Calculated properties

At the r²SCAN-D4//PBE0-D3(BJ) level, the gas-phase reaction AlH2I → AlI + H2 (remark: the same calculation in ωB97M-V missed its lab check on main-group barriers; the program warned about an electronic state) shows an activation enthalpy at 298 K (one step) of 276.5 kJ/mol.